Within r²SCAN, LiCa2Pt4Ge3 (P-4m2) is found to have a plasma energy ħω_p of 4.09 eV, an RMS Fermi velocity of 4.85 ×10⁵ m/s, a ρλ of 15.2 ×10⁻¹⁶ Ω m², a lowest plasma frequency ω_p of 3.40 eV, a largest intraband plasma frequency of 4.40 eV and a resistivity × MFP along the best axis of 12.3 ×10⁻¹⁶ Ω m². Within r²SCAN, Ca3PdPt2 (Cmmm) is found to have a width of the hyperbolic frequency range of 0.00 eV and an average interband ε₂ between 800 and 2500 nm of 45. Within HSE06, Er2HfS5 (Pnma) (remark: 4f levels left out) is found to have a computed minimum direct energy gap of 2.07 eV, a bandgap calculated with spin–orbit coupling (SOC) of 2.02 eV and a computed direct band gap with SOC of 2.02 eV. HfTiCSb (P-6m2) was studied in r²SCAN, where its ⟨q_Bader⟩(Hf) equals 1.67 e, its ⟨q_Bader⟩(Ti) equals 1.52 e, its ⟨q_Bader⟩(C) equals -2.18 e and its ⟨q_Bader⟩(Sb) equals -1.00 e. Within r²SCAN, NiPt3 (Cmmm) is found to have a magnitude of the Ni spin magnetic moment with spin-orbit coupling of 1.09 Bohr magnetons, a magnitude of the Pt spin magnetic moment with spin-orbit coupling of 0.18 Bohr magnetons and a net spin magnetic moment including spin–orbit interaction of 1.54 μB per formula unit. BaMgS2 (P4/nmm) was studied in r²SCAN+rVV10, where its n-type DOS effective mass equals 0.47 m_e, its effective density of states for electrons at T = 300 K equals 8.1e+18 cm⁻³, its CB1–CB2 separation equals 0.24 eV, its effective hole mass equals 0.63 m_e, its effective hole mass for density of states calculations equals 3.7 m_e and its valence-band effective DOS at 300 K equals 1.8e+20 cm⁻³. Within r²SCAN, Y3Mg3IrCuGa (P-6) is found to have an E_form of -0.50 eV per atom. Ba2RhP (Amm2) was studied in r²SCAN+rVV10, where its cell volume per atom equals 28.3 Å3/atom. Within r²SCAN, Mg5MnPt6 (Immm) is found to have a volume scaling exponent of the magnetic moment of 0.23 and a modulus of hydrostatic compression of 142 GPa. Within r²SCAN, MgAg4Al2 (R-3m) is found to have an average QTAIM atomic volume of Mg of 5.8 Å3, an average QTAIM atomic volume of Ag of 23.5 Å3 and an average QTAIM atomic volume of Al of 11.9 Å3. Within r²SCAN, V2WMn3 (P4/mmm) is found to have a DOS at E_F with SOC of 0.64 per eV per atom and a cohesive energy E_c including the spin-orbit interaction of 4.48 eV per atom. Sc2TiZnC (P4/mmm) was studied in r²SCAN, where its maximum integrated spin magnetization within an atomic sphere equals 0.25 Bohr magnetons. MnNi2Ga2 (P-3m1) was studied in r²SCAN, where its L* equals 74, its a* coordinate in CIELAB color space equals 8, its color parameter b* equals 3 and its CIE 1976 a,b chroma equals 8. Within HSE06, CrTaMoO6 (C2/c) is found to have a computed VBM–CBM gap of 1.23 eV. Within r²SCAN+rVV10, CsTl3Br8 (P-3m1) is found to have a V_zz at the Cs nucleus of -7.46 ×10²¹ V/m², a η of the EFG at Cs of 0.00, a magnitude of the Cs quadrupole coupling constant of 0.619 MHz and a highest Cs NQR frequency of 0.133 MHz. Within r²SCAN, TlCrPuO6 (P-31c) is found to have an on-site magnetic moment m_Cr of 2.14 Bohr magnetons, an on-site magnetic moment m_Pu of 2.40 Bohr magnetons and an on-site magnetic moment m_O of -0.08 Bohr magnetons. Ba2PtBiN (P4/mmm) was studied in r²SCAN+rVV10, where its ⟨q_Bader⟩(Ba) equals 1.31 e, its ⟨q_Bader⟩(Pt) equals -0.12 e, its ⟨q_Bader⟩(Bi) equals -1.31 e and its ⟨q_Bader⟩(N) equals -1.18 e. V2Mn2Ga (I4mm) was studied in r²SCAN, where its computed VBM–CBM gap equals 0.00 eV. Within r²SCAN+rVV10, Sn3S2Br2 (C2/m) is found to have a first-neighbor distance r(Sn–S) of 2.66 Å and a first-neighbor distance r(Sn–Br) of 2.95 Å. Within r²SCAN, SmNi2Sb2 (P4/nmm) is found to have a ⟨q_Bader⟩(Sm) of 1.59 e, a ⟨q_Bader⟩(Ni) of -0.45 e and a ⟨q_Bader⟩(Sb) of -0.35 e. ScZr2 (Cmcm) was studied in r²SCAN, where its C11 equals 140 GPa, its C12 equals 47.8 GPa, its C13 equals 50.2 GPa, its C22 equals 149 GPa, its C23 equals 51.4 GPa and its C33 equals 150 GPa. Within r²SCAN, RhPdPtSn (Pmmm) is found to have an ε_2 at 0.5 eV excluding the intraband (Drude) term of 22, an ε_2 at 0.75 eV excluding the intraband (Drude) term of 32, an ε_2 at 1 eV excluding the intraband (Drude) term of 43, an ε_2 at 1.25 eV excluding the intraband (Drude) term of 50, an ε_2 at 1.5 eV excluding the intraband (Drude) term of 44 and an ε_2 at 2 eV excluding the intraband (Drude) term of 28. Within r²SCAN, Sc3MgO (Cm) is found to have a ρλ along the worst axis of 43.3 ×10⁻¹⁶ Ω m² and a current spin polarization of 25 %. Within r²SCAN, Ti4IrGa (C2/m) is found to have an optical reflectivity R at 450 nm of 51 %, an optical reflectivity R at 550 nm of 59 %, an optical reflectivity R at 633 nm of 58 % and an optical reflectivity R at 650 nm of 58 %.